DFT results

Ti6C3O2 (space group C2/m, monoclinic) / r²SCAN / electric field gradient Vzz at O -0.61 ×10²¹ V/m² / η of the EFG at O 0.01 / unsigned quadrupole coupling constant (QCC) of O 0.375 MHz / highest O NQR frequency 0.113 MHz
FeIr3Al4 (space group I4/mmm, tetragonal) / r²SCAN / electric field gradient Vzz at Fe 0.63 ×10²¹ V/m² / η of the EFG at Fe 0.00 / electric field gradient Vzz at Al 0.25 ×10²¹ V/m² / η of the EFG at Al 0.95 / unsigned quadrupole coupling constant (QCC) of Al 0.892 MHz / highest Al NQR frequency 0.238 MHz
Li4ZnMnO6 (space group C2) / r2SCAN+U / electric field gradient Vzz at Zn 0.78 ×10²¹ V/m² / η of the EFG at Zn 0.10 / unsigned quadrupole coupling constant (QCC) of Zn 2.31 MHz / highest Zn NQR frequency 0.693 MHz / electric field gradient Vzz at Mn -0.35 ×10²¹ V/m² / η of the EFG at Mn 0.39
Ba2Ir3CuSn4 (space group P-4m2) / r²SCAN / electric field gradient Vzz at Ba 4.11 ×10²¹ V/m² / η of the EFG at Ba 0.53 / unsigned quadrupole coupling constant (QCC) of Ba 23.5 MHz / highest Ba NQR frequency 12.3 MHz / electric field gradient Vzz at Cu 2.80 ×10²¹ V/m² / η of the EFG at Cu 0.00